Simulation summary

At the PET-OMat-S (machine-learned potential) level, AgZrSb in Pnma shows a G_Hill of 27.22 GPa, a Hill-averaged Young's modulus of 74.42 GPa, a Hill-averaged Poisson ratio of 0.367, a speed of sound (longitudinal, polycrystalline) of 3.972 km s⁻¹, a polycrystalline shear wave velocity of 1.820 km s⁻¹ and an elastic Debye temperature θ_D of 219.2 K.
According to PET-OMAD-S (machine-learned potential), Mg2Sr2SiGe in Ima2 has a G_Hill of 31.95 GPa, a Hill-averaged Young's modulus of 76.18 GPa, a highest phonon frequency at q = 0 for the cell used in the calculation of 289.8 cm^-1, an energy per atom referenced to the P4mm atomic arrangement of -0.429 meV per atom, a Hill-averaged Poisson ratio of 0.192 and a speed of sound (longitudinal, polycrystalline) of 4.858 km s⁻¹.
According to MACE-MPA-0 (machine-learned potential), Co3Ta4 in P6/mmm has a G_Hill of 82.89 GPa, a Hill-averaged Young's modulus of 220.6 GPa, an elastic stiffness c11 of 351.0 GPa, an elastic stiffness c12 of 170.7 GPa, an elastic stiffness c13 of 132.3 GPa and an elastic stiffness c33 of 383.2 GPa.
At the EAM (force field) level, Cu2Ni2Co3 in C2/m shows a G_Hill of 69.19 GPa, a Hill-averaged Young's modulus of 181.5 GPa, a Hill-averaged Poisson ratio of 0.311, a speed of sound (longitudinal, polycrystalline) of 5.332 km s⁻¹, a polycrystalline shear wave velocity of 2.792 km s⁻¹ and an elastic Debye temperature θ_D of 414.8 K.
According to MACE-MPA-0 (machine-learned potential), Co3ZrHf2 in P4/mmm has a G_Hill of 42.10 GPa, a Hill-averaged Young's modulus of 114.5 GPa, an elastic stiffness c11 of 200.8 GPa, an elastic stiffness c12 of 106.5 GPa, an elastic stiffness c13 of 106.7 GPa and an elastic stiffness c33 of 185.3 GPa.
According to MACE-MPA-0 (machine-learned potential), PdCs2O2 in Immm (lattice fixed to that of Rb2PdO2) has a G_Hill of 23.32 GPa, a Hill-averaged Young's modulus of 63.22 GPa, a Hill-averaged Poisson ratio of 0.355, a speed of sound (longitudinal, polycrystalline) of 3.852 km s⁻¹, a polycrystalline shear wave velocity of 1.824 km s⁻¹ and an elastic Debye temperature θ_D of 228.4 K.
At the N12 level, TaRuFeAl in F-43m shows a G_Hill of 148.6 GPa, a Hill-averaged Young's modulus of 371.8 GPa, an elastic stiffness c11 of 456.0 GPa, an elastic stiffness c12 of 145.7 GPa and an elastic stiffness c44 of 144.3 GPa.
At the PET-OMat-S (machine-learned potential) level, Al6Ru2AgCo6 in Fmmm shows a G_Hill of 85.01 GPa, a Hill-averaged Young's modulus of 217.1 GPa, a Hill-averaged Poisson ratio of 0.277, a speed of sound (longitudinal, polycrystalline) of 6.184 km s⁻¹, a polycrystalline shear wave velocity of 3.436 km s⁻¹ and an elastic Debye temperature θ_D of 488.4 K.
According to PBEsol, rock-salt YN has a G_Hill of 128.7 GPa, a Hill-averaged Young's modulus of 308.7 GPa, an elastic stiffness c11 of 348.3 GPa, an elastic stiffness c12 of 82.41 GPa, an elastic stiffness c44 of 126.0 GPa and a Hill-averaged Poisson ratio of 0.199.
At the PET-OMat-S (machine-learned potential) level, CdAu6Sb in Pmm2 shows a G_Hill of 15.78 GPa, a Hill-averaged Young's modulus of 45.14 GPa, a Hill-averaged Poisson ratio of 0.430, a speed of sound (longitudinal, polycrystalline) of 2.907 km s⁻¹, a polycrystalline shear wave velocity of 1.016 km s⁻¹ and an elastic Debye temperature θ_D of 128.3 K.
According to EAM (force field), Cu3Ag4Co in P3m1 has a G_Hill of 35.55 GPa, a Hill-averaged Young's modulus of 97.01 GPa, an elastic stiffness c11 of 172.2 GPa, an elastic stiffness c12 of 106.2 GPa, an elastic stiffness c13 of 82.41 GPa and an elastic stiffness c33 of 187.1 GPa.
At the SevenNet-0 (machine-learned potential) level, Cr2Cu2O7 in C2/m (remark: doubtful: it relaxed to a cell whose proportions differ from the given one's by over 8%) shows a G_Hill of 14.69 GPa, a Hill-averaged Young's modulus of 37.85 GPa, a Hill-averaged Poisson ratio of 0.289, a speed of sound (longitudinal, polycrystalline) of 3.650 km s⁻¹, a polycrystalline shear wave velocity of 1.989 km s⁻¹ and an elastic Debye temperature θ_D of 274.4 K.
According to EAM (force field), Ta3W2Mo3 in Pmmm has a G_Hill of 105.7 GPa, a Hill-averaged Young's modulus of 277.3 GPa, a Hill-averaged Poisson ratio of 0.311, a speed of sound (longitudinal, polycrystalline) of 5.055 km s⁻¹, a polycrystalline shear wave velocity of 2.645 km s⁻¹ and an elastic Debye temperature θ_D of 346.3 K.
According to MACE-MPA-0 (machine-learned potential), Ce4Ba3O9 in R3 has a G_Hill of 32.95 GPa, a Hill-averaged Young's modulus of 86.58 GPa, an elastic stiffness c11 of 134.1 GPa, an elastic stiffness c12 of 61.47 GPa, an elastic stiffness c13 of 45.22 GPa and an elastic stiffness c33 of 127.8 GPa.
At the r2SCAN+D3(BJ) level, C13H6F4O4Se in P212121 shows a G_Hill of 5.27 GPa, a Hill-averaged Young's modulus of 13.78 GPa and a Hill-averaged Poisson ratio of 0.308.
According to PET-OMat-S (machine-learned potential), Al3Cu2Ni2 in I4mm has a G_Hill of 51.48 GPa, a Hill-averaged Young's modulus of 137.8 GPa, an elastic stiffness c11 of 161.9 GPa, an elastic stiffness c12 of 134.9 GPa, an elastic stiffness c13 of 128.5 GPa and an elastic stiffness c33 of 172.4 GPa.
According to PET-OMat-S (machine-learned potential), Nb4Mo2Si3Ge in Cm has a G_Hill of 103.8 GPa, a Hill-averaged Young's modulus of 264.3 GPa, a highest phonon frequency at q = 0 for the cell used in the calculation of 451.6 cm^-1, an energy per atom referenced to the Amm2 atomic arrangement of 1.556 meV per atom, a Hill-averaged Poisson ratio of 0.273 and a speed of sound (longitudinal, polycrystalline) of 6.623 km s⁻¹.
At the PBEsol level, P2-NaCoO2 in P63/mmc shows a G_Hill of 85.46 GPa, a Hill-averaged Young's modulus of 216.0 GPa, an elastic stiffness c11 of 322.1 GPa, an elastic stiffness c12 of 100.9 GPa and an elastic stiffness c13 of 75.87 GPa.
At the MACE-MPA-0 (machine-learned potential) level, AlBaO3 in Pm-3m (lattice fixed to that of BaInO3) shows a G_Hill of 30.78 GPa, a Hill-averaged Young's modulus of 74.85 GPa, an elastic stiffness c11 of 57.20 GPa, an elastic stiffness c12 of 37.31 GPa, an elastic stiffness c44 of 62.51 GPa and a Hill-averaged Poisson ratio of 0.216.
At the rigid-ion Morse (force field) level, Ca3GeO5 in I4/mcm shows a G_Hill of 47.29 GPa, a Hill-averaged Young's modulus of 119.6 GPa, an elastic stiffness c11 of 133.6 GPa, an elastic stiffness c12 of 48.43 GPa, an elastic stiffness c13 of 62.88 GPa and an elastic stiffness c33 of 149.6 GPa.
At the LDA level, Ag2BrI in P4/mmm (on the lattice of Na2BrI) shows a G_Hill of 5.00 GPa, a Hill-averaged Young's modulus of 14.01 GPa, an elastic stiffness c11 of 36.29 GPa, an elastic stiffness c12 of 12.74 GPa and an elastic stiffness c13 of 21.83 GPa.
At the SevenNet-0 (machine-learned potential) level, BaIn2SnO6 in R-3 (on the lattice of SrIn2SnO6) shows a G_Hill of 41.49 GPa, a Hill-averaged Young's modulus of 111.6 GPa, an elastic stiffness c11 of 221.2 GPa, an elastic stiffness c12 of 108.9 GPa, an elastic stiffness c13 of 78.98 GPa and an elastic stiffness c33 of 143.1 GPa.
According to PET-MAD-S 1.6 (machine-learned potential), La4AsTe3 in Cmmm has a G_Hill of 27.76 GPa, a Hill-averaged Young's modulus of 71.82 GPa, a Hill-averaged Poisson ratio of 0.293, a speed of sound (longitudinal, polycrystalline) of 3.854 km s⁻¹, a polycrystalline shear wave velocity of 2.084 km s⁻¹ and an elastic Debye temperature θ_D of 216.1 K.
At the PBEsol level, SnCdO3 in R32 shows a G_Hill of 48.86 GPa, a Hill-averaged Young's modulus of 132.4 GPa, an elastic stiffness c11 of 242.2 GPa, an elastic stiffness c12 of 149.7 GPa and an elastic stiffness c13 of 101.8 GPa.